Simulation summary

r2SCAN+rVV10 predicts that a gain peak (mostly the C-H stretch of CH3 bonded to N) in the infrared difference spectrum (after less before, reacting groups only, field normal to the surface, 20 cm-1 line width) of the step O-HfCl3* + Me2NNH2 → O-HfCl2(NHNMe2)* + HCl (earlier: HfCl4 binds at O-H and loses Cl as HCl) on Q³ α-cristobalite SiO$_2$(101) surface (4.9 SiOH nm⁻²) (computational cell 1.6 nm² in area) (remark: such values missed their lab check in r2SCAN+rVV10; the product may have lower forms) has a harmonic vibrational wavenumber ν̃ of 3100 cm-1.